Calculated properties

We ran r²SCAN on IrAgPtNiAl₄ (space group Pmmm) (remark: doubtful: it includes the strain energy of another functional's geometry) and found that its formation energy per atom is -0.64 eV/atom.